With r2SCAN, we obtain for Ge_Y-Si_Y in cubic Y2O3 (charge +2, C1 symmetry, local vibrational mode: the 4th highest of 4 found about its light atoms) (remark: its lab check passed, but had no case like this) a harmonic vibrational frequency shift on substituting ³⁰Si for the defect's ²⁸Si of -3.5 cm^-1.